Computed values

According to r²SCAN+rVV10, the reaction O-H* + HfCl4 → O-HfCl3* + HCl on SiO$_{2}$ (amorphous, dried, strained exposed Si, 1.4 free OH/nm²) (1.45 nm² of surface per supercell) (remark: one patch of a glass that a learned potential made; the slab has a lower form) has a Bader charge of the reacting O atom at the transition state of -1.47 e, a Bader charge of the reacting H atom at the transition state of 0.48 e, a Bader charge of the reacting Hf atom at the transition state of 2.48 e and a Bader charge of the reacting Cl atom at the transition state of -0.53 e.